Computed values

Calculations on Sr₂TeI₂ [No. 164] with r²SCAN+rVV10 yield an electron effective mass of 0.49 m_e.
Calculations on cadmium metavanadate [No. 162] with HSE06 yield a calculated smallest valence-to-conduction band gap at the same k-point of 2.827 eV.
Calculations on Zr₃Rh₂Ga₄ [No. 174] (under 4 GPa) with PBEsol yield a DOS within ~0.2 eV of E_F of 0.343 states/eV per atom.
With mBEEF, we obtain for Ti₄Se₆TeS [No. 1] a DOS within ~0.4 eV of E_F of 0.280 states/eV per atom.
Calculations on CH₃F₂NOS [No. 2] with rVV10 yield an electron effective mass of 1.26 m_e.
With LDA, we obtain for a 2D slab of magnesium iodide a calculated smallest valence-to-conduction band gap at the same k-point of 4.057 eV.
Calculations on C₄H₆Cl₁₀Si₄ [No. 2] (under 4 GPa) with r²SCAN+D3(BJ) yield a first-shell H bond distance (max.) of 1.096 angstrom and a ΔV/V_0 of -17.86 %.
Calculations on body-centered cubic silver with r²SCAN yield a DOS within ~0.2 eV of E_F of 0.271 states/eV per atom and an avg. Fermi velocity v_F of 14.41 10⁵ m/s.
Calculations on BaSrHfS₄ [No. 65] (+1% (001) biaxial strain, out-of-plane dimension fixed) with vdW-DF3-opt2 (remark: doubtful) yield a harmonic mean of the directional hole effective masses of 0.861 m_e.
With SCAN, we obtain for SnGeO₄ [No. 65] a formation energy per atom of -1.8 eV atom⁻¹.
Calculations on Zn₆SSeTe₄ [No. 156] with MACE-MPA-0 (machine-learned potential) yield a shear modulus (VRH average) of 20.06 GPa, an E_VRH of 52.72 GPa, a second-order elastic constant C11 of 74.08 GPa, a second-order elastic constant C12 of 37.50 GPa, a second-order elastic constant C13 of 27.23 GPa and a second-order elastic constant C33 of 93.21 GPa.
With PBEsol, we obtain for Zr₃TaAl₂C₂ [No. 164] a formation energy per atom of -0.7 eV atom⁻¹.
With PBEsol, we obtain for BiSbSeTe₂ [No. 5] a lowest optical phonon frequency at Γ (imaginary shown as negative) of 32.26 cm⁻¹.
Calculations on hafnium titanate [No. 113] (biaxially strained by +0.5% in the (001) plane) with r²SCAN (remark: doubtful) yield an electron effective mass of 3.61 m_e.
Calculations on NbFeSb [P63mc] with r²SCAN (remark: doubtful: the gap is so narrow that the bands may be inverted) yield a harmonic mean of the directional hole effective masses of 0.358 m_e.
With LDA, we obtain for U₂TlSe₆ [No. 71] (+3.6% (001) biaxial strain, out-of-plane dimension fixed) a DOS within ~0.2 eV of E_F of 1.865 states/eV per atom, a spin polarisation of the electronic states near the Fermi level of 93.03 % and a maximum local spin moment of 1.717 μ_B.
Calculations on ZrCo₅NiGe₆ [No. 35] with r²SCAN yield an average volume per atom of 13 Å³/atom.
Calculations on Mn6NiAs2 [P-62m] with HISS yield a DOS within ~0.2 eV of E_F of 0.139 states/eV per atom, a spin polarisation of the electronic states near the Fermi level of 36.90 % and a maximum local spin moment of 4.570 μ_B.
Calculations on V₃Si₄Ge₂ [No. 5] with r²SCAN yield a lattice parameter a of 4.613 angstrom, a lattice constant b of 8.000 angstrom, a c lattice constant of 6.404 angstrom, a D_calc of 5.768 g/cm3, a mean nearest-neighbour distance of 2.493 angstrom and a ∠(a, c) of the conventional cell of 90.03 deg.
With r²SCAN, we obtain for Sc4Al3Ge [Pmm2] a formation energy per atom of -0.5 eV atom⁻¹.
With PET-OMat-S (machine-learned potential), we obtain for V2MnRu3 [P4/mmm] (remark: not the ground state) an average volume per atom of 14 Å³/atom.
With PBEsol, we obtain for KSrGeO₃F [No. 187] a calculated E_gap of 2.8 eV.
With r²SCAN, we obtain for Pd₂AgSn [No. 123] (remark: doubtful: it relaxed to a cell whose proportions differ from the given one's by over 8%) an average volume per atom of 17 Å³/atom.
Calculations on La₃Au₃Al₄Ga₂ [No. 8] (shear strain of +3.6% between the [001] and [010] directions) with PET-OMat-S (machine-learned potential) yield a ΔE vs. the undeformed cell of 2.429 meV/atom and a tangential stress of 0.976 GPa.